Simulation summary

tetragonal CuF6Ta in I4/m, #87; r2SCAN meta-GGA; net magnetic moment μ 0.00 μB/atom
MgVSiO4 in Imma; r2SCAN+U; net magnetic moment μ 0.00 μB/atom
cubic Co2TiZn in Fm-3m, #225; r2SCAN meta-GGA; net magnetic moment μ 0.00 μB/atom
Cu3BO3 in R32; r2SCAN+rVV10; net magnetic moment μ 0.00 μB/atom
monoclinic Hf3P4Pd4 in Pm, #6; r2SCAN meta-GGA; net magnetic moment μ 0.00 μB/atom
BiNbReO6 in Pna21; HSE06 hybrid DFT; net magnetic moment μ 0.00 μB/atom
tetragonal BaCoGa2MnP in P4/nmm, #129; r2SCAN meta-GGA; net magnetic moment μ 0.00 μB/atom
rhombohedral Mg6N7Ti8 in R-3m, #166; r2SCAN meta-GGA; net magnetic moment μ 0.00 μB/atom
cubic GdO6Sc3 in Ia-3, #206; r2SCAN meta-GGA (remark: the magnetic order is undecided); net magnetic moment μ 0.70 μB/atom
BeTi2O4 in P21/c; r2SCAN+U; net magnetic moment μ 0.14 μB/atom
hexagonal BCr4 in P6_3mc, #186; r2SCAN meta-GGA; net magnetic moment μ 0.00 μB/atom
cubic BaO3Os; r2SCAN meta-GGA; net magnetic moment μ 0.00 μB/atom